Calculations on an O atom (bonded to 2 In and 1 Ga; 2.79 Å from the defect) at an O vacancy holding one H (charge +1; as H on metal; the missing O was bonded to 1 In, 1 Ga and 1 Zn; nearest metals In at 1.9 Å, Ga at 2.3 Å, Zn at 2.4 Å, In at 2.8 Å and In at 3.4 Å) in amorphous InGaZnO4 with HSE06 on r2SCAN geometries (remark: such values missed their lab check; a learned potential made the glass) yield a C_Q (e²qQ/h) of ¹⁷O of 3.19 MHz.